Calculated properties

formula; space group; functional; remark; mixing energy relative to Ca6Pt2Au and Ca6Cu2Au in the P-31m structure [meV/atom]
Ca6CuPtAu intermetallic; P312; OFR2; doubtful: it includes the strain energy of another functional's geometry; -2.962